We ran the bands' velocities (r2SCAN, with PBEsol's spin-orbit correction) on orthorhombic HfTiGe4 (space group F222) (spin-orbit: if heavy) and found that its plasma energy in r2SCAN, with any correction for spin-orbit coupling is 5.32 eV.
We ran the bands' velocities (r2SCAN, with PBEsol's spin-orbit correction) on tetragonal HfZr2Pd3Pt6 (space group P4/mmm) (spin-orbit: if heavy) and found that its plasma energy in r2SCAN, with any correction for spin-orbit coupling is 2.07 eV.
We ran the bands' velocities (r2SCAN, with PBEsol's spin-orbit correction) on trigonal Sc2HfN3 (space group P-3m1) and found that its plasma energy in r2SCAN, with any correction for spin-orbit coupling is 5.35 eV.
We ran the bands' velocities (r2SCAN, with PBEsol's spin-orbit correction) on Pd2TeSe2 (space group R-3m) (spin-orbit: if heavy) and found that its plasma energy in r2SCAN, with any correction for spin-orbit coupling is 3.73 eV.
When rhombohedral Sc5As3Te2 (space group R-3m) (spin-orbit: if heavy) is calculated with the bands' velocities (r2SCAN, with PBEsol's spin-orbit correction), the plasma energy in r2SCAN, with any correction for spin-orbit coupling is 3.06 eV.
We ran the bands' velocities (r2SCAN, with PBEsol's spin-orbit correction) on orthorhombic ScHfZrN3 (space group Imm2) (spin-orbit: if heavy) and found that its plasma energy in r2SCAN, with any correction for spin-orbit coupling is 6.99 eV.
When hexagonal Ta2CAs (space group P63/mmc) is calculated with the bands' velocities (r2SCAN, with PBEsol's spin-orbit correction), the plasma energy in r2SCAN, with any correction for spin-orbit coupling is 5.27 eV.
We ran the bands' velocities (r2SCAN, with PBEsol's spin-orbit correction) on BiTh3Te2 (space group P-3m1) (spin-orbit: if heavy) and found that its plasma energy in r2SCAN, with any correction for spin-orbit coupling is 3.81 eV.
When tetragonal AlIr2O6 (space group P42/mnm) (spin-orbit: if heavy) is calculated with the bands' velocities (r2SCAN, with PBEsol's spin-orbit correction), the plasma energy in r2SCAN, with any correction for spin-orbit coupling is 1.79 eV.
When W2RhPt3 (space group Pmn21) is calculated with the bands' velocities (r2SCAN, with PBEsol's spin-orbit correction), the plasma energy in r2SCAN, with any correction for spin-orbit coupling is 3.50 eV.
We ran the bands' velocities (r2SCAN, with PBEsol's spin-orbit correction) on trigonal Hf4Al4C7 (space group P-3m1) (spin-orbit: if heavy) and found that its plasma energy in r2SCAN, with any correction for spin-orbit coupling is 2.62 eV.
We ran the bands' velocities (r2SCAN, with PBEsol's spin-orbit correction) on rhombohedral Mo3Re2C4 (space group R3m) (spin-orbit: if heavy) and found that its plasma energy in r2SCAN, with any correction for spin-orbit coupling is 4.19 eV.